[hybrid DFT (HSE06)] cubic Fe13Ge3 (Pm-3m), under biaxial strain of +0.75% in the (001) plane: density of states within about 0.4 eV of the Fermi energy = 0.333 states/eV per atom, spin polarization P close to the Fermi level = -28.76 %, max. atomic spin moment m_s = 3.043 μB
[LDA+U] hexagonal Lu3O8 (P-62m): density of states within about 0.4 eV of the Fermi energy = 0.948 states/eV per atom
[DFT (r2SCAN)] YV4Cu3O12 (Im-3): density of states within about 0.4 eV of the Fermi energy = 0.341 states/eV per atom, spin polarization P close to the Fermi level = 98.65 %, Hill-averaged shear modulus G_H = 113.9 GPa, polycrystalline Young's modulus (Hill) = 295.1 GPa, second-order elastic constant C11 = 414.4 GPa, second-order elastic constant C12 = 152.7 GPa
[DFT (r2SCAN)] monoclinic Pb5Ge6C (Pm), keeping the Sn5Ge6C lattice: density of states within about 0.4 eV of the Fermi energy = 0.333 states/eV per atom
[DFT (LDA)] HfZr3Co4Pd4In4 (P-43m), on the lattice of HfZr3Co4Ni4In4: density of states within about 0.4 eV of the Fermi energy = 0.767 states/eV per atom, spin polarization P close to the Fermi level = -6.62 %, max. atomic spin moment m_s = 0.458 μB
[v2-sregTM] tetragonal Mn2Ni2PdCu (I4/mmm), I4/mmm ordering, 67% unlike pairs: density of states within about 0.4 eV of the Fermi energy = 0.488 states/eV per atom, spin polarization P close to the Fermi level = -22.17 %, max. atomic spin moment m_s = 3.670 μB
[DFT (PBEsol)] ScCu7O12 (Im-3): density of states within about 0.4 eV of the Fermi energy = 0.435 states/eV per atom
[rev-vdW-DF2] trigonal Hf2Sn3Te10 (P-3m1): density of states within about 0.4 eV of the Fermi energy = 0.455 states/eV per atom
[DFT (r2SCAN)] hexagonal Sc3SnC2 (P6_3/mmc): density of states within about 0.4 eV of the Fermi energy = 0.567 states/eV per atom
[PBEsol+SOC] rhombohedral Ba6Mn2N6O (R-3): density of states within about 0.4 eV of the Fermi energy = 0.393 states/eV per atom, max. atomic spin moment m_s = 0.494 μB, maximum magnitude of the site-projected orbital moment = 0.019 μB
[N12] HfZrSe2Te2 (P-3m1), +1% biaxial strain in the (0001) plane: density of states within about 0.4 eV of the Fermi energy = 0.245 states/eV per atom
[DFT (PBEsol)] monoclinic CuZnS2O8 (C2/m): density of states within about 0.4 eV of the Fermi energy = 0.189 states/eV per atom, spin polarization P close to the Fermi level = -71.08 %, max. atomic spin moment m_s = 0.643 μB
[rev-vdW-DF2] orthorhombic CaCoRuGe2 (F222), ordered I-4m2 structure: density of states within about 0.4 eV of the Fermi energy = 0.560 states/eV per atom
[optB86b-vdW] D8m pentatungsten trisilicide: density of states within about 0.4 eV of the Fermi energy = 0.577 states/eV per atom
[hybrid DFT (HSE06)] monoclinic Fe2Co5Ni5 (C2/m), under biaxial strain of -0.5% in the (010) plane: density of states within about 0.4 eV of the Fermi energy = 0.283 states/eV per atom, spin polarization P close to the Fermi level = -27.44 %, max. atomic spin moment m_s = 3.323 μB
[DFT (r2SCAN)] orthorhombic MnCu2 (Pnma): density of states within about 0.4 eV of the Fermi energy = 0.475 states/eV per atom, max. atomic spin moment m_s = 3.667 μB
[rev-vdW-DF2] Zr4S2Se5Te (P3m1), +0.75% biaxial strain in the (0001) plane: density of states within about 0.4 eV of the Fermi energy = 0.234 states/eV per atom, E_strain = 0.889 meV per atom, mean in-plane stress (negative in compression) = 0.837 GPa
[hybrid DFT (HSE06)] orthorhombic ZrCrAs (Pnma): density of states within about 0.4 eV of the Fermi energy = 0.268 states/eV per atom, max. atomic spin moment m_s = 3.498 μB
[DFT (LDA)] trigonal Ga7AlTe8 (P3m1), keeping the Ga7AlSe8 lattice: density of states within about 0.4 eV of the Fermi energy = 0.060 states/eV per atom
[N12] rhombohedral CuPbF6 (R-3): density of states within about 0.4 eV of the Fermi energy = 0.287 states/eV per atom, spin polarization P close to the Fermi level = -98.38 %, max. atomic spin moment m_s = 0.733 μB
[hybrid DFT (HSE06)] ScBi3Ru2O9 (C2/m), at 5 GPa: density of states within about 0.4 eV of the Fermi energy = 0.068 states/eV per atom, spin polarization P close to the Fermi level = -64.33 %, max. atomic spin moment m_s = 0.704 μB
[DFT (r2SCAN)] tetragonal Pd9CuSn2 (P4/mmm): density of states within about 0.4 eV of the Fermi energy = 0.749 states/eV per atom
[DFT (PBEsol)] cubic FeIr3 (Pm-3m), uniaxial [110] strain of +1.5%: density of states within about 0.4 eV of the Fermi energy = 1.109 states/eV per atom, max. atomic spin moment m_s = 2.297 μB, E_strain = 4.418 meV per atom, stress along the uniaxial loading direction (positive for tension) = 6.960 GPa
[DFT (PBEsol)] trigonal Nb10Si6C (P-31m): density of states within about 0.4 eV of the Fermi energy = 0.473 states/eV per atom